compound, symmetry, theory, atomic volume [Å³/atom]
orthorhombic NiCuZn, No. 25, r²SCAN, 12